First-principles data

Within rev-vdW-DF2//r²SCAN+rVV10, the removal of one surface atom as Al(g) on S adsorbed on clean Al(110), coverage 6.7 nm⁻² (0.90 nm² slab cell) (remark: not checked against measurements; a rebuilt layer, which a real surface needn't reach; an upper bound) is found to have a removal energy at the easiest site found, with any ligands taken from the surface of 3.79 eV.
Within rev-vdW-DF2//r²SCAN+rVV10, the removal of one surface atom as NF3(g) on F adsorbed on clean TiN(100), coverage 8.4 nm⁻² (0.71 nm² slab cell) (remark: not checked against measurements; an upper bound) is found to have a removal energy at the easiest site found, with any ligands taken from the surface of 12.54 eV.
Within r²SCAN+rVV10, the removal of one surface atom as ZnF2(g) on rearranged, fluorinated (10-10) surface of wurtzite ZnO with fluorine on it, after exchange of 3.0 oxygen atoms per square nanometer for 2 F each (1.34 nm² slab cell) (remark: not checked against measurements; a rebuilt layer, which a real surface needn't reach; an upper bound) is found to have a removal energy at the easiest site found, with any ligands taken from the surface of 3.32 eV.
Within rev-vdW-DF2//r²SCAN+rVV10, the removal of one surface atom as SiF4(g) on initially bare Si(100), with buckled dimers (p(2×2)), after adsorbing 6.8 F per nm² (1.18 nm² cell) (remark: not checked against measurements; an upper bound) is found to have a removal energy at the easiest site found, with any ligands taken from the surface of 3.76 eV.
The removal of one surface atom as H2O(g) on structurally rearranged, initially clean (001) face of monoclinic HfO2 that has adsorbed 11.4 HCl molecules per square nanometer (1.05 nm² slab cell) was studied in RPBE//r²SCAN+rVV10 (remark: not checked against measurements; a rebuilt layer, which a real surface needn't reach; an upper bound), where its removal energy at the easiest site found, with any ligands taken from the surface equals 0.78 eV.
The removal of one surface atom as SiCl4(g) on (10-10)-oriented β-phase Si3N4 with 3 Cl in place of each of 1.5 N atoms per nm² of its originally bare surface (1.32 nm² slab cell) was studied in HSE06//r²SCAN+rVV10 (remark: not checked against measurements; a rebuilt layer, which a real surface needn't reach; an upper bound), where its removal energy at the easiest site found, with any ligands taken from the surface equals 8.82 eV.
Within HSE06//r²SCAN+rVV10, the removal of one surface atom as GeBr2(g) on germanium (100) surface, initially bare with p(2×2) buckled dimers, with 9.4 × 10¹⁴ Br atoms/cm² adsorbed (1.28 nm² slab cell) (remark: not checked against measurements; a rebuilt layer, which a real surface needn't reach; an upper bound) is found to have a removal energy at the easiest site found, with any ligands taken from the surface of 0.39 eV.
Within RPBE//r²SCAN+rVV10, the removal of one surface atom as AlCl3(g) on HCl-treated Al2O3(0001) (alpha phase, bare before treatment, 15.3 molecules adsorbed per nm²) (1.37 nm² slab cell) (remark: not checked against measurements; a rebuilt layer, which a real surface needn't reach; an upper bound) is found to have a removal energy at the easiest site found, with any ligands taken from the surface of -1.26 eV.
The removal of one surface atom as GaCl3(g) on hydroxylated β-Ga2O3(010), with 5.8 terminal OH and 5.8 bridging OH per nm², after adsorbing 5.8 HCl per nm² (1.37 nm² cell) was studied in rev-vdW-DF2//r²SCAN+rVV10 (remark: not checked against measurements; a rebuilt layer, which a real surface needn't reach; an upper bound), where its removal energy at the easiest site found, with any ligands taken from the surface equals 2.16 eV.
The removal of one surface atom as ZrF4(g) on m-ZrO2(-111) with 4.5 bridging OH nm⁻², after F substitution of 3.0 OH nm⁻² (1.33 nm² slab cell) was studied in r²SCAN+rVV10 (remark: not checked against measurements; an upper bound), where its removal energy at the easiest site found, with any ligands taken from the surface equals 6.89 eV.
The removal of one surface atom as NH3(g) on GaN(10-10) slab with 4.1 HF per nm² adsorbed on its originally bare surface (0.99 nm² slab cell) was studied in HSE06//r²SCAN+rVV10 (remark: not checked against measurements; an upper bound), where its removal energy at the easiest site found, with any ligands taken from the surface equals 6.05 eV.
Within RPBE//r²SCAN+rVV10, the removal of one surface atom as AgCl(g) on Cl adsorbed on clean Ag(111), coverage 10.4 nm⁻² (0.86 nm² slab cell) (remark: not checked against measurements; a rebuilt layer, which a real surface needn't reach; an upper bound) is found to have a removal energy at the easiest site found, with any ligands taken from the surface of 0.55 eV.